2D heterostructure MoSeTe/Mo0.5W0.5Se2 | r²SCAN+rVV10 with HSE06 band edges (remark: this method failed a lab check: barrier for holes) | valence band offset E_v(Mo0.5W0.5Se2) − E_v(MoSeTe): -0.389 eV
2D heterostructure BN/Mo0.75W0.25Se2 | r²SCAN+rVV10 with HSE06 band edges (remark: this method failed a lab check: barrier for holes) | valence band offset E_v(Mo0.75W0.25Se2) − E_v(BN): 1.19 eV
2D heterostructure MgI2/BiOI | r²SCAN+rVV10 with HSE06 band edges (remark: this method failed a lab check: barrier for holes) | valence band offset E_v(BiOI) − E_v(MgI2): -0.180 eV
HfNI on HfNCl | r²SCAN+rVV10 with HSE06 band edges (remark: this method failed a lab check: barrier for holes) | valence band offset E_v(HfNCl) − E_v(HfNI): -2.28 eV
2D heterostructure InOCl/PdS2 | r²SCAN+rVV10 with HSE06 band edges (remark: this method failed a lab check: barrier for holes) | valence band offset E_v(PdS2) − E_v(InOCl): 2.52 eV
2D heterostructure MoTe2/ZrSSe | r²SCAN+rVV10 with HSE06 band edges (remark: unreliable, as it has next to no gap; this method failed a lab check: barrier for holes) | valence band offset E_v(ZrSSe) − E_v(MoTe2): -1.10 eV
2D heterostructure YOI/BiITe | r²SCAN+rVV10 with HSE06 band edges (remark: this method failed a lab check: barrier for holes) | valence band offset E_v(BiITe) − E_v(YOI): 1.10 eV
2D heterostructure In2Se3-tet/PbI2 | r²SCAN+rVV10 with HSE06 band edges (remark: this method failed a lab check: barrier for holes) | valence band offset E_v(PbI2) − E_v(In2Se3-tet): -1.30 eV
2D heterostructure WTeSe/WS2 | r²SCAN+rVV10 with HSE06 band edges (remark: this method failed a lab check: barrier for holes) | valence band offset E_v(WS2) − E_v(WTeSe): -0.451 eV
2D heterostructure BiOCl/BiOI | r²SCAN+rVV10 with HSE06 band edges (remark: this method failed a lab check: barrier for holes) | valence band offset E_v(BiOI) − E_v(BiOCl): 1.37 eV
MoSi2N4 on Mo0.75W0.25Te2 | r²SCAN+rVV10 with HSE06 band edges (remark: this method failed a lab check: barrier for holes) | valence band offset E_v(Mo0.75W0.25Te2) − E_v(MoSi2N4): 1.04 eV
2D heterostructure Mo0.25W0.75S2/PtTe2 | r²SCAN+rVV10 with HSE06 band edges (remark: this method failed a lab check: barrier for holes) | valence band offset E_v(PtTe2) − E_v(Mo0.25W0.75S2): 1.33 eV
2D heterostructure PtSeS/WSe2 | r²SCAN+rVV10 with HSE06 band edges (remark: this method failed a lab check: barrier for holes) | valence band offset E_v(WSe2) − E_v(PtSeS): 1.36 eV
MgCl2 on WS2 | r²SCAN+rVV10 with HSE06 band edges (remark: this method failed a lab check: barrier for holes) | valence band offset E_v(WS2) − E_v(MgCl2): 3.35 eV
CaFI on BiClTe | r²SCAN+rVV10 with HSE06 band edges (remark: this method failed a lab check: barrier for holes) | valence band offset E_v(BiClTe) − E_v(CaFI): 1.09 eV
WS2 on ZrSe2 | r²SCAN+rVV10 with HSE06 band edges (remark: this method failed a lab check: barrier for holes) | valence band offset E_v(ZrSe2) − E_v(WS2): -0.118 eV
SnS on ZrNCl | r²SCAN+rVV10 with HSE06 band edges (remark: unreliable, as it has next to no gap; this method failed a lab check: barrier for holes) | valence band offset E_v(ZrNCl) − E_v(SnS): -2.34 eV